Simulation summary

Calculations on LaMoN2 [P4/mmm] with r2SCAN yield a single-crystal elastic constant C33 of 213.3 GPa, a single-crystal elastic constant C44 of 88.02 GPa, a νH of 0.242, an aggregate compressional wave velocity VP of 6.798 km s⁻¹, an isotropic aggregate VS of 3.967 km s⁻¹ and a Debye temperature derived from elastic moduli of 538.5 K. With HSE06, we obtain for AlV3Zr2 [R-3m] a single-crystal elastic constant C33 of 208.9 GPa, a single-crystal elastic constant C44 of 44.22 GPa and a νH of 0.412. With HSE06, we obtain for LiBC (lithium borocarbide) [P-6m2] a single-crystal elastic constant C33 of 211.9 GPa, a single-crystal elastic constant C44 of 37.79 GPa and a νH of 0.194. With PBEsol, we obtain for NbHf3N4 [R-3m] a single-crystal elastic constant C33 of 449.3 GPa, a single-crystal elastic constant C44 of 222.2 GPa, a νH of 0.260, an aggregate compressional wave velocity VP of 6.381 km s⁻¹, an isotropic aggregate VS of 3.635 km s⁻¹ and a Debye temperature derived from elastic moduli of 537.9 K. With r2SCAN, we obtain for Ga3ZnCo4 [R-3m] a single-crystal elastic constant C33 of 379.4 GPa, a single-crystal elastic constant C44 of 92.71 GPa, a νH of 0.277, an aggregate compressional wave velocity VP of 6.050 km s⁻¹, an isotropic aggregate VS of 3.360 km s⁻¹ and a Debye temperature derived from elastic moduli of 494.3 K. Calculations on AgPtPdIrO6 [R3] with PBEsol yield a single-crystal elastic constant C33 of 181.2 GPa, a single-crystal elastic constant C44 of 26.67 GPa, a highest Γ-point phonon frequency of the simulation cell of 584.9 cm⁻¹, an energy relative to the composition-weighted average of IrPt2AgO6 and IrPd2AgO6 in their R3 forms of 10.87 meV/atom, a νH of 0.431 and an aggregate compressional wave velocity VP of 4.650 km s⁻¹. Calculations on Cu4Au3Rh [C2/m] with PBEsol (remark: doubtful: it relaxed to a cell whose proportions differ from the given one's by over 8%) yield a single-crystal elastic constant C33 of 193.9 GPa, a single-crystal elastic constant C44 of 93.82 GPa, a νH of 0.369, an aggregate compressional wave velocity VP of 4.213 km s⁻¹, an isotropic aggregate VS of 1.918 km s⁻¹ and a Debye temperature derived from elastic moduli of 268.8 K. With PBEsol, we obtain for Sn4AgCo2 [R-3m] a single-crystal elastic constant C33 of 175.3 GPa, a single-crystal elastic constant C44 of 53.76 GPa, a νH of 0.310, an aggregate compressional wave velocity VP of 4.338 km s⁻¹, an isotropic aggregate VS of 2.275 km s⁻¹ and a Debye temperature derived from elastic moduli of 283.3 K. Calculations on Ni2PdSi2 [P4/mbm] with r2SCAN yield a single-crystal elastic constant C33 of 254.7 GPa, a single-crystal elastic constant C44 of 64.44 GPa, a νH of 0.339, an aggregate compressional wave velocity VP of 6.204 km s⁻¹, an isotropic aggregate VS of 3.063 km s⁻¹ and a Debye temperature derived from elastic moduli of 448.6 K. Calculations on PdNbHf [P4/nmm] with PBEsol yield a single-crystal elastic constant C33 of 261.1 GPa, a single-crystal elastic constant C44 of 44.43 GPa, a νH of 0.343, an aggregate compressional wave velocity VP of 4.463 km s⁻¹, an isotropic aggregate VS of 2.180 km s⁻¹ and a Debye temperature derived from elastic moduli of 280.2 K. Calculations on Hf4NbN5 [I4/m] with PBEsol yield a single-crystal elastic constant C33 of 666.1 GPa, a single-crystal elastic constant C44 of 128.8 GPa, a νH of 0.256, an aggregate compressional wave velocity VP of 6.320 km s⁻¹, an isotropic aggregate VS of 3.619 km s⁻¹ and a Debye temperature derived from elastic moduli of 534.3 K. With PBEsol, we obtain for Mo5Ti2Ta [P4_2/mmc] a single-crystal elastic constant C33 of 348.8 GPa, a single-crystal elastic constant C44 of 45.80 GPa, a highest Γ-point phonon frequency of the simulation cell of 292.1 cm⁻¹, a νH of 0.377, an aggregate compressional wave velocity VP of 5.496 km s⁻¹ and an isotropic aggregate VS of 2.443 km s⁻¹.